Compound; System; Functional; Remark; Log10 of the rate constant of the reaction from the adsorbed state in s⁻¹ (250 °C)
methylated amorphous SiO2 (a model of SiOCH), with 2.8 Si-CH3 and 1.4 OH per nm²; reaction O-H* + HfCp2Cl2 → O-Hf(C5H5)Cl2* + CpH (HfCp2Cl2 = dichlorobis(cyclopentadienyl)hafnium), 1.45 nm² cell, gas at 10 Pa; transition-state theory on HSE06-D3(BJ)//r2SCAN+rVV10; "r2SCAN+rVV10 missed its lab check on sticking probabilities; a lower path may exist; one patch of a glass that a learned potential made; the slab may have a lower form; with estimated vibrations"; -0.4